At the DFT (PBEsol) level, Lu2Si2O7 (lutetium disilicate) (P43212, #96) shows a direction-averaged optical dielectric constant of 3.543, a mean long-wavelength refractive index of 1.882 and a refractive index difference ne − no of -0.013. In the lab, Lu2Si2O7 (C2/m) shows a refractive index of 1.74 (Ce-doped).
At the DFT (r2SCAN) level, ScGaAlInN4 (Pm, #6) shows a direction-averaged optical dielectric constant of 5.736 and a mean long-wavelength refractive index of 2.395.
According to PBEsol+D3(BJ), Si2SSe3 (Cm, #8) has a direction-averaged optical dielectric constant of 4.931 and a mean long-wavelength refractive index of 2.221.
At the DFT (PBEsol) level, PbZn2CdSSe3 (Pmm2) shows a direction-averaged optical dielectric constant of 7.859 and a mean long-wavelength refractive index of 2.803.
At the DFT (r2SCAN) level, LiAlO2 (lithium aluminium oxide) (R3m, #160) shows a direction-averaged optical dielectric constant of 2.865, a mean long-wavelength refractive index of 1.693 and a refractive index difference ne − no of -0.047. Experiment gives LiAlO2 (orthorhombic, Pna21) a refractive index of 1.604 (at 589 nm, least principal value).
According to DFT (PBEsol), Mg2Al3GaO8 (Cm, #8) has a direction-averaged optical dielectric constant of 3.343 and a mean long-wavelength refractive index of 1.828.
According to PBEsol+D3(BJ), NaCuC2 (P4/mmm, #123) (remark: doubtful) has a direction-averaged optical dielectric constant of 4.461 and a mean long-wavelength refractive index of 2.112.
At the DFT (PBEsol) level, PdPtF8 (Imm2, #44) (remark: doubtful) shows a direction-averaged optical dielectric constant of 6.477 and a mean long-wavelength refractive index of 2.545.
At the DFT (PBEsol) level, InAl2P2Sb (I-4m2) (remark: doubtful) shows a direction-averaged optical dielectric constant of 10.69 and a mean long-wavelength refractive index of 3.269.
According to DFT (PBEsol), Cs2SnF6 (cesium hexafluorostannate(IV)) (Fm-3m, #225) has a direction-averaged optical dielectric constant of 2.134, a mean long-wavelength refractive index of 1.461 and a refractive index difference ne − no of 0.000.
At the DFT (PBEsol) level, BaHBr2 (P2/m, #10) shows a direction-averaged optical dielectric constant of 3.524 and a mean long-wavelength refractive index of 1.877.
At the DFT (PBEsol) level, LaYScAlO6 (R3, #146) shows a direction-averaged optical dielectric constant of 4.560, a mean long-wavelength refractive index of 2.135 and a refractive index difference ne − no of -0.155.
According to DFT (PBEsol), BaGa4O7 (P63/m) has a direction-averaged optical dielectric constant of 3.856, a mean long-wavelength refractive index of 1.964 and a refractive index difference ne − no of -0.008.